DFT results

## GaAlAs2 (P3m1, no. 156)
DFT-LDA results
bulk modulus B0: 74 GPa

## Mn3Ir (P63/mmc, no. 194), +0.8% biaxial strain in the (10-10) plane
PET-OMAD-S (machine-learned potential) results
ΔE vs. the undeformed cell: 2.451 meV/atom
mean in-plane normal stress in the tension-positive convention: 4.238 GPa

## BaTiO3 (Amm2), +2.4% biaxial strain in the (001) plane
vdW-DF-cx results
computed Eg: 2.07 eV
experiment: unstrained BaTiO3 (perovskite, P4mm): band gap 3.22 eV

## Zn2SSe (P-4m2, no. 115)
PET-OMAD-S (machine-learned potential) results
formation energy per atom: -0.74 eV atom⁻¹